compound; space group; case; method; result
GeLiNaO6Te; R3; -; HSE06+BSE; median of the energy distribution of optical transitions 9.530 eV
Sc2VAsO8; Amm2; +0.75% biaxial strain in the (001) plane; GGA-PBEsol; "median of the energy distribution of optical transitions 6.948 eV; elastic strain energy 0.698 meV per atom; mean in-plane stress σ∥ (positive = tensile) 1.343 GPa"
CN6O; Pnma; P = 3 GPa; r2SCAN+D3(BJ); median of the energy distribution of optical transitions 6.706 eV
AsGa8N2P3Sb2; C2; -; GGA-PBEsol; median of the energy distribution of optical transitions 3.633 eV
radium platinum chloride (RaPtCl6); R-3m; ε_biax = +1.5% in the (0001) plane; r²SCAN; "median of the energy distribution of optical transitions 6.216 eV; elastic strain energy 0.796 meV per atom; mean in-plane stress σ∥ (positive = tensile) 0.476 GPa"
AlGeP; P3m1; -; OFR2; median of the energy distribution of optical transitions 4.229 eV
Cu2SiTe4Zn; P1; -; HSE06; median of the energy distribution of optical transitions 4.350 eV
cadmium tin bromide (CdSnBr6); R-3; -; LAK; median of the energy distribution of optical transitions 6.922 eV
lead cadmium sulfide (PbCd3S4); Pm; -; mBJ; median of the energy distribution of optical transitions 6.245 eV
ClF3K2Pd; Amm2; -; GGA-PBEsol; median of the energy distribution of optical transitions 8.734 eV
BeNa2GeS4; I-4; on the lattice of BeAg2GeS4; r²SCAN; median of the energy distribution of optical transitions 7.233 eV
BiF3; P63/mmc; at 7.5 GPa; GGA-PBEsol; median of the energy distribution of optical transitions 7.830 eV
Ge2HfO8Zr; P-42m; -; mBJ; median of the energy distribution of optical transitions 9.953 eV
SeTeZr; I2_12_12_1; -; mBJ; median of the energy distribution of optical transitions 3.811 eV
chalcopyrite magnesium silicon arsenide; -; -; TASK; median of the energy distribution of optical transitions 5.468 eV
barium lanthanum palladium oxide (BaLa2PdO5); P4/mbm; -; mTASK; median of the energy distribution of optical transitions 9.004 eV
potassium sodium yttrium chloride (K2NaYCl6); R-3; -; HSE06+BSE; median of the energy distribution of optical transitions 8.478 eV
B2GaIn4P7; Imm2; ε_biax = +1% in the (010) plane; GGA-PBEsol; "median of the energy distribution of optical transitions 3.844 eV; elastic strain energy 1.739 meV per atom; mean in-plane stress σ∥ (positive = tensile) 1.459 GPa"
HgLi2Se4Si; Pmn2_1; -; GGA-PBEsol; median of the energy distribution of optical transitions 4.967 eV
copper(I) cyanide; P6mm; in the AuCN lattice; DD-RSH-CAM; median of the energy distribution of optical transitions 9.681 eV
CsRbO8BrCl; R3m; -; GGA-PBEsol; median of the energy distribution of optical transitions 10.72 eV
AuCNO; Pm; in the AgNCO lattice; rev-vdW-DF2; median of the energy distribution of optical transitions 2.792 eV
Sn2SeTe; Cm; -; HSE06+BSE; median of the energy distribution of optical transitions 2.450 eV
yttrium indium copper telluride (YInCu2Te4); P2/m; -; r²SCAN; median of the energy distribution of optical transitions 3.025 eV